Computed values

a bilayer of GaSe-type Ga2SSe (Se-Ga-Ga-S from the bottom) on SnS2 in AbC CaaC stacking (stacking sequence read from the bottom up, capital letters denote anions, lattice-matched by strain) was studied in DFT-LDA (remark: not checked against measurements), where its energy relative to AbC AbbA stacking equals 65.31 meV per unit cell, its van der Waals gap (distance between facing atomic planes) equals 3.724 Å and its potential step (top vacuum minus bottom vacuum) equals -196.0 mV.

Within HSE06-D3(BJ) on r2SCAN+rVV10 geometries, a bilayer of GaSe-type GaInS2 (S-Ga-In-S from the bottom) on PtSe2 in AbC CaaC stacking (stacking sequence read from the bottom up, capital letters denote anions, lattice-matched by strain) (remark: not checked against measurements; sensitive to the layer spacing, which this method didn't relax) is found to have an energy relative to AbC AbbA stacking of 137.90 meV per unit cell.

Within HSE06-D3(BJ) on r2SCAN+rVV10 geometries, a bilayer of GaSe-type Ga2SSe (S-Ga-Ga-Se from the bottom) on PtSe2 in AbC CaaC stacking (stacking sequence read from the bottom up, capital letters denote anions, lattice-matched by strain) (remark: not checked against measurements; sensitive to the layer spacing, which this method didn't relax) is found to have an energy relative to AbC AbbA stacking of 130.14 meV per unit cell.

Within r2SCAN+rVV10, a bilayer of GaSe-type GaInSe2 (Se-In-Ga-Se from the bottom) on SnSe2 with its upper layer shifted 7/12 of the cell's long diagonal from AbC CaaC stacking (sites lettered from the bottom, anions in capitals, strained to a common lattice, AbC AbbA is at 1/3) (remark: not checked against measurements) is found to have an energy relative to AbC AbbA stacking of 9.50 meV per unit cell, a van der Waals gap (distance between facing atomic planes) of 3.243 Å and a potential step (top vacuum minus bottom vacuum) of 311.7 mV.

AlS/HfS₂ bilayer with AlS in the GaSe structure on top, parallel, AbC BccB stacking (stacking sequence read from the bottom up, capital letters denote anions, lattice-matched by strain) was studied in DFT-LDA (remark: not checked against measurements), where its energy relative to AbC AbbA stacking equals 17.94 meV per unit cell, its van der Waals gap (distance between facing atomic planes) equals 3.031 Å, its potential step (top vacuum minus bottom vacuum) equals 50.8 mV, its interlayer shear frequency ω_S in the rigid-layer model equals 13.8 1/cm and its rigid-layer breathing mode frequency equals 36.6 1/cm.

Within rev-vdW-DF2, a bilayer of GaSe-type GaInS2 (S-Ga-In-S from the bottom) on SnSe2 in AbC CaaC stacking (stacking sequence read from the bottom up, capital letters denote anions, lattice-matched by strain) (remark: not checked against measurements; sensitive to the choice of valence shells) is found to have an energy relative to AbC AbbA stacking of 80.18 meV per unit cell and a van der Waals gap (distance between facing atomic planes) of 3.744 Å.